1. monoclinic In2UBr4F2 in C2/m, monoclinic: DFT-HSE06 computed minimum vertical gap between the valence and conduction bands 3.37 eV
2. Bi5O7(NO3) in P21/c: DFT-HSE06 computed minimum vertical gap between the valence and conduction bands 3.98 eV, bandgap calculated with spin–orbit coupling (SOC) 3.76 eV, computed minimum direct band gap with spin-orbit coupling 3.83 eV